- Ge2N2O in #44, +1% biaxial strain in the (100) plane: PBEsol (remark: without LO-TO splitting) highest Γ-point phonon frequency 872 1/cm
- PbZn2O3 in #71: PBEsol (remark: without LO-TO splitting) highest Γ-point phonon frequency 535 1/cm
- CoCu11 in #12: PET-OMat-S (machine-learned potential) (remark: without LO-TO splitting) highest Γ-point phonon frequency 258 1/cm
- AgCu5P in #123: MACE-MPA-0 (machine-learned potential) (remark: without LO-TO splitting) highest Γ-point phonon frequency 306 1/cm